Calculated properties

rhombohedral AsPSnZn (space group R3m, rhombohedral) was studied in MACE-MPA-0 (machine-learned potential), where its C44 equals 15.25 GPa, its ν_H equals 0.305, its isotropic aggregate V_P equals 4.055 km/s, its polycrystalline transverse sound velocity equals 2.149 km/s and its Θ_D (elastic) equals 244.9 K.

Within PET-MAD-S 1.6 (machine-learned potential), tetragonal intermetallic TiMo₂Ru (space group I4/mmm, tetragonal) is found to have a C44 of 71.30 GPa, a ν_H of 0.292, an isotropic aggregate V_P of 5.602 km/s, a polycrystalline transverse sound velocity of 3.035 km/s and a Θ_D (elastic) of 406.2 K.